FeWN2 [P63/mmc, hexagonal]
functional: DFT-r2SCAN
lead of parallel spins over the best other order: 18 meV per magnetic atom